Computed values

Compound, System, Method, Remark, Result
Si₄O₅N₂-covered Si(001), Si atom (bonded to 3 O at 1.58 to 1.74 Å and 1 N at 1.69 Å; 1.8 Å from the defect's centre; 1.6 Å into the amorphous Si4O5N2 from the interface) at an N vacancy (charge +1; 3.0 Å into the amorphous Si4O5N2 from the interface) in a stack, HSE06 ΔSCF, atoms' shifts narrowly missed their lab check; one small model of the interface; atoms move off their sites; the frozen core made Si's shifts 12% too large in test molecules, XPS binding-energy shift of Si 2p from the same atom's defect-free value 1.57 eV
"fully NH-covered TiN(111), with NH on the N sites that continue the bulk lattice", -, PBEsol ΔSCF on r²SCAN+rVV10 geometries, "its lab check passed, but had no case like this; an idealized termination; its calibration, in a metal, may not carry over", "Fermi-referenced Ti 2p3/2 binding energy of the interior line in the bulk, calibrated using one measured line 454.76 eV"
WCl₅/SiH₄ thermal ALD of WSi₂ (WCl₅ dosed first) on Si-terminated t-WSi₂(112) (t = tetragonal), "doses: 10 Pa for 2 s then 100 Pa for 10 s, with 5 s purges", a mean-field microkinetic model on r²SCAN+rVV10//rev-vdW-DF2 (worse than guessing on published processes), "this model missed its lab check; some by-products' volatility is assumed; saturation is unsure, as dense layers rebuild the surface; self-limited growth; the amount may depend on the film's assumed reach", net growth per cycle of silicon at a deposition temperature of 400 °C 2.2 atoms/nm²; net growth per cycle of tungsten at a deposition temperature of 400 °C 1.1 atoms/nm²
the reaction 4/3 RuOF4(g) + 2/3 Si2H6(g) → Ru(s) + 1/3 RuO4(g) + 4/3 SiF4(g) + 2 H2(g), -, r²SCAN+rVV10//rev-vdW-DF2, "this method missed its lab check, putting depositions too far uphill", reaction energy without zero-point or thermal corrections -11.57 eV; ΔG at 200 °C with each gas at 1 bar -12.30 eV; ΔG at 300 °C with each gas at 1 bar -12.44 eV; ΔG at 400 °C with each gas at 1 bar -12.58 eV